Calculated properties

| formula | space group | case | theory | remark | result |
|---|---|---|---|---|---|
| orthorhombic Sc2AgCu | Cmcm, orthorhombic | - | N12 | - | ΔH_f -0.16 eV atom⁻¹ |
| rhombohedral Cd5SSe2Te2 | R3m, rhombohedral | - | PET-OMAD-S+D3(BJ) (machine-learned potential) | - | lowest ω_opt(Γ) (< 0 if imaginary) 17.41 cm-1; direction-averaged lattice contribution to the thermal conductivity at room temperature 2.378 W m⁻¹ K⁻¹; in-plane (⊥ c) lattice thermal conductivity at room temperature 2.565 W m⁻¹ K⁻¹; lattice thermal conductivity κ_L along c at room temperature 2.004 W m⁻¹ K⁻¹; average lattice thermal conductivity of the isotopically pure crystal at room temperature 2.402 W m⁻¹ K⁻¹ |
| monoclinic La2HfZrO7 | Cm, monoclinic | - | DD-PBE0 | - | calculated smallest direct gap 6.787 eV |
| rhombohedral Zr3CN | R-3, rhombohedral | - | HISS | - | calculated energy gap 0.00 eV |
| BaCaBiTaO6 | Cm | on the lattice of BaSrBiTaO6 | HSE06 hybrid DFT | - | lowest ω_opt(Γ) (< 0 if imaginary) -60.32 cm-1 |
| tetragonal SrCuSi3 | I4mm, tetragonal | - | DFT (PBEsol) | - | electron-phonon resistivity at 300 K 13.8 uOhm cm |
| inverse perovskite La3InN | - | - | HSEsol | - | DOS within ~0.4 eV of E_F 0.361 states/eV per atom |
| Sc2SnSiO7 | Cm | - | MACE-MPA-0 (machine-learned potential) | - | ΔH_f -2.93 eV atom⁻¹ |
| monoclinic In2GaAlSb4 | Cm, monoclinic | - | r2SCAN+D3(BJ) | - | orientationally averaged effective hole mass (harmonic average) 0.069 mₑ |
| hexagonal V4GeSiN2 | P-6m2, hexagonal | - | DFT (PBEsol) | - | DOS within ~0.2 eV of E_F 0.848 states/eV per atom; shear modulus (VRH average) 100.6 GPa; aggregate Young's modulus Y (VRH) 261.0 GPa; elastic tensor component C11 311.0 GPa; elastic tensor component C12 149.8 GPa; elastic tensor component C13 169.5 GPa |
| tetragonal Mg2SeTe | I-42d, tetragonal | (100) in-plane biaxial strain of +0.75% | HSE03 | - | calculated smallest direct gap 3.012 eV |
| orthorhombic zirconium diselenide | Cmc2_1, orthorhombic | - | SCAN+rVV10 | - | volume per atom 26.2 Å3/atom |
| brownmillerite barium indate | - | (001) in-plane biaxial strain of -1% | r2SCAN meta-GGA | without LO-TO splitting | ω_max(Γ) 652 cm-1 |
| MgZn2Hg3S5Se | Cm | - | MVS | - | orientationally averaged effective hole mass (harmonic average) 0.420 mₑ |
| rhombohedral Sr3VAsO8 | R3m, rhombohedral | - | r2SCAN+D3(BJ)-ATM | - | ΔH_f -2.86 eV atom⁻¹ |
| tetragonal YRuSi | P4/nmm, tetragonal | constrained to the YNiSi lattice | BEEF-vdW | - | DOS within ~0.2 eV of E_F 0.744 states/eV per atom |